First-principles data

At the MACE-MPA-0 (machine-learned potential) level, TlSbTeO6 (P312) (-2% biaxial strain in the (0001) plane) shows a volume of 16.9 Å^3/atom.
At the GGA-PBEsol level, FrK2F3 (P-3m1) (uniaxial [0001] strain of -1.2%) shows a low-frequency dielectric constant of 8.1.
According to DFT-LDA, Sb3Te2 (R-3m) has a lowest optical-branch frequency at the BZ center (negative for an imaginary mode) of 54.74 cm-1.
According to mBEEF, MgYAuAg (F-43m) has a computed band gap of 0.00 eV.
According to r²SCAN, LiNbO3-type MgTiO3 (R3c) (-0.5% uniaxial strain along [0001]) has a strain energy E_s of 0.240 meV atom⁻¹ and a σ (uniaxial, tension positive) of -1.224 GPa.
At the HSE level, Cd2Sn2As2BiSb (C2) (at a pressure of 1 GPa) (remark: doubtful: the gap is so narrow that the bands may be crossed or inverted) shows a computed minimum direct band gap of 0.150 eV.
At the HISS level, PRhF6 (R-3) shows a largest local spin magnetic moment μ_spin of 1.771 μ_B.
According to MACE-MPA-0 (machine-learned potential), Pb4Zn2S3Se3 (C2/m) has a volume of 27.4 Å^3/atom.
At the GGA-PBEsol level, Ba2Ga3Al (Cm) shows a density of states within about 0.2 eV of the Fermi energy of 0.503 states/eV per atom, a direction-averaged Drude plasma frequency of 3.360 eV and a direction-averaged resistivity scaling figure of merit (ρ_0λ) of 21.66 10⁻¹⁶ Ω m².
At the PET-OMat-S (machine-learned potential) level, Y2LuAlO6 (R-3) shows a G_Hill of 72.83 GPa, an E_Hill of 185.1 GPa, an elastic constant C11 of 306.9 GPa, an elastic constant C12 of 117.1 GPa, an elastic constant C13 of 49.26 GPa and an elastic constant C33 of 209.5 GPa.
According to PBEsol+SOC, LaAl2Si2 (P-3m1) has a density of states within about 0.2 eV of the Fermi energy of 0.393 states/eV per atom.
At the r²SCAN level, AgCuIn (I4mm) (remark: doubtful: it relaxed to a cell whose proportions differ from the given one's by over 8%) shows a lowest optical-branch frequency at the BZ center (negative for an imaginary mode) of 100.5 cm-1.
At the SevenNet-l3i5 (machine-learned potential) level, In3Al4SbAs6 (Cm) shows a max. Γ phonon freq. (computed cell) of 335.1 cm-1.
At the HSE level, HgZn3S3Te (R3m) (+1.6% uniaxial strain along [1-100], other dimensions held) shows a computed band gap of 0.00 eV.
At the HISS level, MgAl5 (P-62m) (with the lattice vectors of MgGa5) (remark: doubtful) shows a density of states within about 0.2 eV of the Fermi energy of 0.357 states/eV per atom.
At the HSE level, YAu (Cmcm) (remark: without LO-TO splitting) shows a maximum zone-center phonon frequency (no LO-TO splitting) of 153 cm-1.